| formula | system | method | remark | effective coordination number averaged over Gd sites | mean gadolinium bond length ⟨d⟩ [angstrom] | mean Bader charge qB of gadolinium [e] | Gd–Gd NN distance [angstrom] | closest Gd-to-O-vacancy distance [angstrom] | mean Δ(bond vector) far from dopants [angstrom] |
|---|---|---|---|---|---|---|---|---|---|
| freestanding ZrO2 membrane with (001) faces and 6 cation layers, derived from the antipolar orthorhombic Pbca polymorph | 10.1 × 5.3 × 5.1 Å cell setting, bare surfaces, 2 Zr replaced by Gd in the 2nd cation layer and 1 O removed from the slab per 53 Å² cell | r²SCAN+rVV10 | not checked against measurements | 7.85 | 2.388 | 2.13 | 4.54 | 2.30 | 0.03 |